In2Ag2S3Se [C2] by MS0 → direction-averaged hole mass m_h (harmonic mean) 0.320 m₀
Al2SbAs [P4/mmm], ε = +2.4% along [110], all other strain components zero by TM → calculated band gap 0.00 eV
Ga2La3 [I4/mmm], at the lattice parameters of La3Cd2 by HSE → min. optical phonon freq. at Γ (imag. as negative) 47.59 1/cm
Al3Ru2 [P-3m1] by PET-OMat-S (machine-learned potential) → atomic volume 15.7 Å³ per atom
Ag2CdSnBr6 [R3] by vdW-DF3-opt1 → calculated band gap 1.86 eV
In2Zn2PtPdTi2 [P-4m2] by AM05 → calculated band gap 0.00 eV
AlGa3As2Sb2 [P3m1], (11-20) in-plane biaxial strain of -3%, no out-of-plane cell relaxation by GGA-PBEsol → ⟨d_NN⟩ 2.467 Å, shortest bond length from Sb to its first coordination sphere 2.539 Å, longest Sb–X distance (X = first-shell neighbor) 2.591 Å
RaLi2SiS4 [I-42m] by GGA-PBEsol → min. optical phonon freq. at Γ (imag. as negative) 79.70 1/cm, relative permittivity ε_r (electronic contribution, averaged over directions) 4.720, mean long-wavelength refractive index 2.172, birefringence (n_e − n_o) 0.021
Cu2AgPSe4 [I-42m] by GGA-PBEsol → min. optical phonon freq. at Γ (imag. as negative) 17.15 1/cm, κ_l,avg (300 K) 0.845 W/mK, lattice thermal conductivity perpendicular to the c axis at room temperature 0.901 W/mK, c-axis lattice thermal conductivity at room temperature 0.735 W/mK, average κ_L at room temperature (isotopically pure) 0.848 W/mK
CaTiPt2Sn [I-4m2] by HSE → enthalpy of formation -0.86 eV/atom
1T-HfS2 [P-3m1] by r²SCAN+D3(BJ) → κ_l,avg (300 K) 13.94 W/mK, lattice thermal conductivity perpendicular to the c axis at room temperature 19.41 W/mK, c-axis lattice thermal conductivity at room temperature 2.995 W/mK, average κ_L at room temperature (isotopically pure) 14.05 W/mK
Sn2NiRhCa [I-4m2] by r²SCAN → density of states within about 0.2 eV of the Fermi energy 0.679 states/eV per atom
In2AlN3 [P-3m1], +2.4% biaxial strain in the (0001) plane by HSE → calculated lowest direct band-gap energy E_dir 2.074 eV
SnGeMnTe4 [Cm] by r²SCAN → atomic volume 29.5 Å³ per atom
Ru2YP2 [I4/mmm] by DFT-LDA → atomic volume 15.0 Å³ per atom
Mn3Ni2 [P4/mmm] by GGA-PBEsol (remark: doubtful; without LO-TO splitting) → ω_max(Γ) 270 1/cm